Simulation summary

With DD-RSH-CAM, we obtain for a neutral Li interstitial in RbScCr2O8 in C2/m (36-atom cell) a theoretical energy separation between the highest filled and lowest empty states of 5.374 eV, a net spin magnetisation per cell of 1 Bohr magnetons and a largest single-site spin moment (m_max) of 1.036 Bohr magnetons. Calculations on the Ga_Ge defect in stannite-type Cu2ZnGeTe4 (1 in 5) with PBEsol yield a theoretical energy separation between the highest filled and lowest empty states of 0.000 eV. With TM, we obtain for Mg2Pb4Se5I in P2/m, No. 10 (close pair) a theoretical energy separation between the highest filled and lowest empty states of 0.000 eV. Calculations on the neutral Va_Au defect (site 1 of 2) in AuGaTe2 in P1, No. 1 (32-atom cell) with BLYP yield a theoretical energy separation between the highest filled and lowest empty states of 0.000 eV. Calculations on Ge7C in Imm2, No. 44 with MS2 yield a theoretical energy separation between the highest filled and lowest empty states of 0.000 eV. With r²SCAN, we obtain for Cl substituting for S (3-fold site) in a sheet of ZrS3 (16.7% Cl) a theoretical energy separation between the highest filled and lowest empty states of 0.000 eV. Calculations on the neutral Va_Ga defect (site 5 of 5) in Ga5AlAs2Sb4 in Cm, No. 8 (36-atom cell) with HSE06 yield a theoretical energy separation between the highest filled and lowest empty states of 0.000 eV. Calculations on a neutral Pb vacancy in CsPbF3 in R3c (30-atom cell) with DD-RSH-CAM yield a theoretical energy separation between the highest filled and lowest empty states of 3.323 eV. With r²SCAN, we obtain for In substituting for Zn (site 2 of 2) in MgHgZn2Te4 in R3m (1 in 8) a theoretical energy separation between the highest filled and lowest empty states of 0.000 eV. With PBEsol, we obtain for the Mo_P defect in Ag3PSe4 in P-43n, No. 218 (1 in 4) (remark: doubtful: the moment doesn't fit the electron count, so bands are partly filled on this k-mesh) a theoretical energy separation between the highest filled and lowest empty states of 0.000 eV. With PBEsol, we obtain for a neutral Sr vacancy in Sr2ScRuO6 in C2/m (30-atom cell) (remark: not the ground state) a theoretical energy separation between the highest filled and lowest empty states of 0.000 eV. With r²SCAN, we obtain for the neutral Va_O defect (3-fold site) in FeCuBi2O6 in R3, No. 146 (40-atom cell) (remark: not the ground state; doubtful) a theoretical energy separation between the highest filled and lowest empty states of 0.000 eV. With HISS, we obtain for the neutral Va_Cu defect in KCuTe in P-6m2, No. 187 (24-atom cell) a theoretical energy separation between the highest filled and lowest empty states of 0.000 eV. With DD-RSH-CAM, we obtain for Se substituting for Cl (site 1 of 6) in KTcCl3 in Cc (1 in 24) a theoretical energy separation between the highest filled and lowest empty states of 3.434 eV, a net spin magnetisation per cell of 1 Bohr magnetons and a largest single-site spin moment (m_max) of 1.331 Bohr magnetons. Calculations on Ti2Sn2SSe7 in P3m1, No. 156 with vdW-DF-C09 yield a theoretical energy separation between the highest filled and lowest empty states of 0.000 eV. Calculations on the Ta_Ti defect in Ti2Si3C5 in I-4m2, No. 119 (1 in 10) with r²SCAN yield a theoretical energy separation between the highest filled and lowest empty states of 0.000 eV. Calculations on Ca2CrPO7 in Cm, No. 8 with HISS yield a theoretical energy separation between the highest filled and lowest empty states of 3.358 eV and a largest single-site spin moment (m_max) of 0.850 Bohr magnetons. Calculations on the Sb_Pb defect in CsKMgPb in Pm, No. 6 (1 in 12) with HSE06 yield a theoretical energy separation between the highest filled and lowest empty states of 0.000 eV. With PBEsol, we obtain for a vanadium-on-Nb substitution in NbRhCuIn in F-43m, No. 216 (1 in 8) a theoretical energy separation between the highest filled and lowest empty states of 0.037 eV. With HISS, we obtain for BaSrCu in P1, No. 1 (remark: doubtful) a theoretical energy separation between the highest filled and lowest empty states of 0.057 eV. With LDA, we obtain for rhombohedral perovskite LaCoO3 a theoretical energy separation between the highest filled and lowest empty states of 0.000 eV. With rVV10, we obtain for a neutral S vacancy (site 2 of 8) in Hf2ZrTiS8 in P3m1 (36-atom cell) a theoretical energy separation between the highest filled and lowest empty states of 0.000 eV. Calculations on the Si_Ti defect in inverse perovskite Ti3InN (1 in 24) with HSE06 (remark: doubtful: the moment doesn't fit the electron count, so bands are partly filled on this k-mesh) yield a theoretical energy separation between the highest filled and lowest empty states of 0.000 eV, a net spin magnetisation per cell of 3.25 Bohr magnetons and a largest single-site spin moment (m_max) of 0.649 Bohr magnetons. Calculations on Cr substituting for Co in CoPtF6 in R-3 (1 in 4) with B3PW91 yield a theoretical energy separation between the highest filled and lowest empty states of 0.000 eV, a net spin magnetisation per cell of 11 Bohr magnetons and a largest single-site spin moment (m_max) of 2.756 Bohr magnetons. With N12, we obtain for the Zr_Sn defect in chalcopyrite CdSnAs2 (1 in 8) a theoretical energy separation between the highest filled and lowest empty states of 0.025 eV. Calculations on the neutral Va_Hf defect (site 2 of 4) in a sheet of Hf4ZrSTe9 (30-atom cell) with PBEsol yield a theoretical energy separation between the highest filled and lowest empty states of 0.000 eV. Calculations on Ir substituting for Si in reidite (ZrSiO4) in I41/a (12.5% Ir) with HSE06 yield a theoretical energy separation between the highest filled and lowest empty states of 1.799 eV, a net spin magnetisation per cell of 1 Bohr magnetons and a largest single-site spin moment (m_max) of 0.683 Bohr magnetons. Calculations on the neutral Zn_Cu defect in H6Cu3ZnO6Cl2 in P-3m1, No. 164 (36-atom cell) with B3LYP yield a theoretical energy separation between the highest filled and lowest empty states of 3.475 eV, a net spin magnetisation per cell of 5 Bohr magnetons and a largest single-site spin moment (m_max) of 0.744 Bohr magnetons. Calculations on the Si_O defect (6-fold site) in hexagonal La2O3 in P-3m1, No. 164 (1 in 18) with HSE06 (remark: doubtful: the k-mesh, or the interpolation on it, may be too coarse) yield a theoretical energy separation between the highest filled and lowest empty states of 0.680 eV. With HSE06, we obtain for the neutral Va_Al defect (site 1 of 2) in GaAl2BAs4 in R3m, No. 160 (32-atom cell) (remark: doubtful: the moment doesn't fit the electron count, so bands are partly filled on this k-mesh) a theoretical energy separation between the highest filled and lowest empty states of 0.000 eV, a net spin magnetisation per cell of 2 Bohr magnetons and a largest single-site spin moment (m_max) of 0.380 Bohr magnetons. Calculations on Cl substituting for Se (site 2 of 2) in Pb8SSe6Te in Cmmm (1 in 12) with PBEsol yield a theoretical energy separation between the highest filled and lowest empty states of 0.000 eV. Calculations on As substituting for Se (next to 3 K, 2 Sr and 1 Th) in K2SrThSe4 in P2/m (1 in 16) with HSE06 yield a theoretical energy separation between the highest filled and lowest empty states of 1.134 eV, a net spin magnetisation per cell of 1 Bohr magnetons and a largest single-site spin moment (m_max) of 0.573 Bohr magnetons.